Computed values

We ran PET-OMat-S (machine-learned potential) on SnGe12Si in R3m and found that its atomic volume is 24.5 Å³/atom.

We ran r²SCAN on intermetallic TaCo3 in P63/mmc and found that its DOS within ~0.2 eV of E_F is 0.830 states/eV per atom and its total energy with respect to the R-3m structure is 7.19 meV per atom.